Computed values

Within GGA-PBEsol, the neutral Si vacancy (site 5 of 6) in ordered Sn₀.₅Si₁.₅GeC (#6) (supercell size: 32 atoms) is found to have a DOS near EF (about ±0.4 eV) of 0.209 states/eV per atom.
Within r²SCAN+rVV10, a Li-for-Cu substitution (14-fold site) in Cu₁₇In₂ (#166) (sublattice concentration 1/34) is found to have a DOS near EF (about ±0.4 eV) of 0.330 states/eV per atom.
Within HSE, the neutral Au vacancy (next to 6 Au, 4 Cu and 2 Ga) in Au₆Cu₃Ga₂ (#2) (relative to the pure elements, supercell of 33 atoms) (remark: doubtful: it includes the strain energy of another functional's geometry) is found to have a formation enthalpy of 0.47 eV.
Within HSE, BaEu3H4Cl4 (I4mm) is found to have a computed band gap of 2.59 eV.
strontium iodide (#166) was studied in r²SCAN+D3(BJ), where its hole effective mass (harmonic mean over directions) equals 0.797 m_0.
Within HSE, a wolframite-type magnesium molybdate(0 1 0) slab (11.4 Å thick film) is found to have an ionisation energy of 7.93 eV.
The neutral Pt vacancy in Pt₂S₄Te₂V (#2) (supercell size: 36 atoms) was studied in HSE06+D3(BJ), where its DOS near EF (about ±0.4 eV) equals 0.179 states/eV per atom, its spin polarisation in the vicinity of the Fermi level equals 7.72 %, its net spin magnetisation per cell equals 1.963 μ_B and its maximum local spin moment equals 1.415 μ_B.
Within HSE, a (100) film of FeHf₄ (~12 Å thick, outermost Hf replaced by Sc) is found to have a computed band gap of 0.00 eV.